First-principles data

We ran HISS+SOC on AlAsBaO8P [P3m1] (remark: doubtful: the cell and its end members may not have kept one structure) and found that its enthalpy of mixing ΔH_mix from the P-3m1 end members BaAlP2O8 and BaAlAs2O8 is 11.38 meV/atom.